{"compound": "Br6 Cs2 Mn1 Sr1", "space_group": "P-3m1", "method": "HSE06 hybrid DFT", "formation energy per atom [eV/atom]": -1.93}
{"compound": "As1 O8 V1 Y2", "space_group": "I-4m2", "method": "DFT (PBEsol)", "formation energy per atom [eV/atom]": -2.78}
{"compound": "Ge1 La8 P4 Se2 Si1", "space_group": "P-1", "method": "DFT (PBEsol)", "formation energy per atom [eV/atom]": -1.48}
{"compound": "Ga5 Rh6 Sc1", "space_group": "Cmmm", "method": "DFT-LDA", "remark": "doubtful: it includes the strain energy of another functional's geometry", "formation energy per atom [eV/atom]": -0.81}
{"compound": "CsKSr2STe2", "space_group": "Cm", "method": "BEEF-vdW", "formation energy per atom [eV/atom]": -1.46}
{"compound": "MgCd3Te4", "space_group": "Cm", "method": "SOGGA", "remark": "doubtful: it includes the strain energy of another functional's geometry", "formation energy per atom [eV/atom]": -0.42}
{"compound": "ordered WS0.5Te1.5", "space_group": "Pm", "method": "rev-vdW-DF2", "formation energy per atom [eV/atom]": -0.22}
{"compound": "Al3 Ga1 Ge2 La2 Pd2", "space_group": "C2", "method": "DFT (PBEsol)", "remark": "doubtful: it relaxed to a cell whose proportions differ from the given one's by over 8%", "formation energy per atom [eV/atom]": -0.75}
{"compound": "K1 O2 Rb1 S1 Sn2", "space_group": "C2/m", "method": "r2SCAN meta-GGA", "formation energy per atom [eV/atom]": -1.33}
{"compound": "Bi1 Sc4 Se2 Te1", "space_group": "I-4m2", "method": "DFT (PBEsol)", "formation energy per atom [eV/atom]": -1.27}
{"compound": "Ti2PSe2", "space_group": "R-3m", "method": "DFT-LDA", "remark": "doubtful: it includes the strain energy of another functional's geometry", "formation energy per atom [eV/atom]": -1.24}
{"compound": "Cu1 Hf2 In1", "space_group": "I4/mmm", "method": "HSE06 hybrid DFT", "remark": "doubtful: it includes the strain energy of another functional's geometry", "formation energy per atom [eV/atom]": -0.18}
{"compound": "N2 O1 Zr2", "space_group": "C2/m", "method": "SCAN+rVV10", "remark": "doubtful: it includes the strain energy of another functional's geometry", "formation energy per atom [eV/atom]": -2.47}
{"compound": "Ga1 La2 Ni2", "space_group": "P4/mbm", "method": "PET-OMat-S (machine-learned potential)", "formation energy per atom [eV/atom]": -0.45}
{"compound": "ordered In0.8Al0.2Sb", "space_group": "I-4m2", "method": "DFT-LDA", "formation energy per atom [eV/atom]": -0.09}
{"compound": "C5 Ta2 Zr3", "space_group": "C2/m", "method": "DFT (PBEsol)", "formation energy per atom [eV/atom]": -0.88}